FeCr2S4 (I41/amd), Ti substituting for Cr, 1 in 8 | r²SCAN (remark: doubtful: it includes the strain energy of another functional's geometry) | energy of substitution: -1.00 eV
NbCoTe2, nanosheet | r²SCAN | calculated energy separation between the highest filled and lowest empty states: 0.000 eV
beta-gallium oxide(100) surface, 5.9 Å film | LDA | calculated Eg: 2.35 eV [experiment: bulk Ga2O3 (β, C2/m): optical gap 4.7 eV (single crystal, (100) face, UV transmission)]
In2GaAsP2(010) surface (Cc, no. 9), 18.5 Å film | GGA-PBEsol | electron affinity (EA): 4.18 eV
Mo4Se4TeS3 (Cm, no. 8), neutral point defect Se_S (site 3 of 3), 24-atom cell | GFN1-xTB (tight binding) (remark: doubtful: it relaxed to a cell whose proportions differ from the given one's by over 8%) | calculated widest gap in the density of states around EF: 0.845 eV | calculated energy separation between the highest filled and lowest empty states: 0.845 eV
calcite-type gallium borate, point defect N_O, 16.7% N | GGA-PBE | cell length a: 4.680 Å | c-axis length: 14.52 Å | mean shortest interatomic distance from the doping site: 1.465 Å | atomic volume change ΔΩ/Ω0: 2.386 %
anhydrite II (calcium sulfate), (100) surface plane, 7.0 Å film | GGA-PBEsol | surface energy: 0.26 J m⁻²
Si3C2Ge(100) surface (C2, no. 5), 15.2 Å film | r²SCAN (remark: doubtful: it includes the strain energy of another functional's geometry) | surface energy: 1.17 J m⁻²